{"compound": "lithium tantalum nitride LiTaN2", "space_group": "R-3m", "method": "r2SCAN+rVV10", "conduction-band effective mass [mₑ]": 0.55}
{"compound": "potassium lithium palladium antimonide KLiPdSb2", "space_group": "Cmcm", "method": "r2SCAN+rVV10", "static dielectric constant": 30}
{"compound": "Y2O2Te", "space_group": "I4/mmm", "method": "r2SCAN+rVV10", "VB1–VB2 splitting at the VBM [eV]": 1.84, "smallest splitting between the lowest and next conduction bands near the conduction band minimum [eV]": 1.42, "closest approach in energy of the top valence band to the next lower band around the VBM [eV]": 1.40, "splitting between the spin-up and spin-down conduction band minima [eV]": 0.00, "splitting between the spin-up and spin-down valence band maxima [eV]": 0.00}
{"compound": "cesium sodium copper oxide CsNa2CuO2", "space_group": "Pnnm", "method": "r2SCAN", "net magnetization [μ_B/atom]": 0.0}
{"compound": "lithium osmium phosphide LiOsP", "space_group": "P4/nmm", "method": "LDA", "absorption length at 30.4 nm (TDDFT) [nm]": 39.9, "absorption length at 58.4 nm (TDDFT) [nm]": 12.1, "30.4 nm reflectivity calculated with time-dependent DFT [%]": 0.41, "58.4 nm reflectivity calculated with time-dependent DFT [%]": 18.7, "optical penetration depth at 30.4 nm divided by that at 58.4 nm": 3.3}
{"compound": "barium cadmium telluride BaCd3Te4", "space_group": "P3_121", "method": "r2SCAN+rVV10", "net magnetization [μ_B/atom]": 0.0}
{"compound": "La3Tl4Ge", "space_group": "I4/mcm", "method": "PBEsol, at 300 K with vibrations", "atomic volume at 300 K with phonon contributions (PBEsol) [Å3/atom]": 28.39}
{"compound": "ytterbium palladium germanide YbPd2Ge2", "space_group": "I4/mmm", "method": "phonons alone in r2SCAN, at 300 K", "mean free path of conduction electrons at 300 K with the r2SCAN meta-GGA [nm]": 4.6}